Calculated properties

r2SCAN+rVV10//rev-vdW-DF2 predicts that the surface reaction CH₃CH(CH₃)OH* → CH₃C(CH₃)OH* + H* over Ru(0001) at a Me-amd coverage of 3.1 per nm² (1.59 nm² cell, Me-amd: N,N'-dimethylacetamidinate) (remark: the same calculation in rev-vdW-DF2 missed its lab check on clean surfaces' barriers; the barrier may be too high, as the path starts above the reactants' lowest state; it binds differently on the clean surface; the clean surface's cell may differ in width) has a transition-state destabilization relative to the clean surface, both energies referenced to the gas (positive = less stable) of 1.21 eV.

optB88-vdW//rev-vdW-DF2 gives the reaction Rh(CH2CHCHCH2)(Cp)* → Rh(CH2CHCCH2)(Cp)* + H* on Rh(211) precovered with 1.7 (Cp) per nm² (lateral cell area: 1.78 nm²) (remark: the same calculation in rev-vdW-DF2 missed its lab check on clean surfaces' barriers; the layer rearranges into a higher form than its reference, and a lower one may exist; the search may have missed a lower arrangement of the layer; it binds differently on the clean surface) a transition-state destabilization relative to the clean surface, both energies referenced to the gas (positive = less stable) of 0.75 eV.